Computed values

- monoclinic La2Ir2Al (C2/c): DFT (r2SCAN) reflection dip wavelength λ_dip 540 nm, reflectance at the local minimum of the reflection spectrum 47 %
- orthorhombic YCu2Al5 (Immm): DFT (r2SCAN) (remark: metallic, and in good metals electrons carry most of the heat) bulk-to-shear modulus ratio 1.52, longitudinal speed of sound 6.61 km/s, shear-wave speed c_s 3.91 km/s, mean acoustic wave velocity 4.33 km/s, θ_D 505 K, κ_min 1.2 W/(m K)
- rhombohedral Li8USe6 (R-3): DFT (r2SCAN) main component V_zz of the EFG tensor at Se -2.15 ×10²¹ V/m², asymmetry parameter η of the Se EFG tensor 0.21
- monoclinic Th4GeTe4 (C2/m): r2SCAN+rVV10 ε_2^inter(3 eV) 8.1, ε_2^inter(5 eV) 9.5